Calculated properties

With DFT (LDA), we obtain for Pt2Pd2Ge in Pm, No. 6 (remark: doubtful: it includes the strain energy of another functional's geometry) an energy relative to the composition-weighted average of Pd4Ge and Pt4Ge in their Cmmm forms of -14.77 meV per atom.